compound & system & method & remark & result \\
\hline
TaC(100)-supported Ta_5 cluster (bare support) & lowest-energy geometry found, no chemical reaction with the support & RPBE & the same calculation in r2SCAN+rVV10 missed its lab check; the intact adatom is only metastable & −E_form per atom of the adsorbed cluster, relative to isolated adatoms (positive = stable) 1.65 eV; reaction energy for cluster(N) → cluster(N−1) + isolated adatom, all adsorbed 1.40 eV \\
bare Rh(111) & band of the umbrella of CH3 bonded to two Rh (one mode per cell) at the reacting site after the step OMe* → O* + CH3* (earlier: OMe is adsorbed alone), 1.0 nm² cell & PBEsol & not checked against measurements; the product may have lower forms & infrared intensity per cell for polarization perpendicular to the surface 6.3 km/mol \\